First-principles data

At the r2SCAN meta-GGA level, Co substituting for Al in RuAl2 in Fddd (1 in 16) shows a lattice parameter a of 4.695 Å, a cell parameter along the b axis of 7.948 Å, a c-axis lattice parameter of 8.805 Å, an average bond length at the dopant site (10 nearest neighbors) of 2.619 Å and a lattice volume change on a per-atom basis of -0.396 %.

According to r2SCAN meta-GGA, C substituting for O in MgY3O in C2/m (1 in 7) has a lattice parameter a of 6.874 Å, a cell parameter along the b axis of 6.874 Å, a c-axis lattice parameter of 4.861 Å, an average bond length at the dopant site (6 nearest neighbors) of 2.424 Å and a lattice volume change on a per-atom basis of 1.588 %.

When SiO2 (α quartz, P3121) is measured, the formation enthalpy is -910 kJ/mol (298 K). According to DFT (PBEsol), SiO2 in P1 has a ΔH_f of -2.84 eV/atom.

According to MS1, a neutral Al-on-Cd antisite in Cd4Al6O12S in I-43m (46-atom cell, from the pure elements) (remark: doubtful: it includes the strain energy of another functional's geometry) has a defect formation enthalpy ΔH_f of -1.61 eV.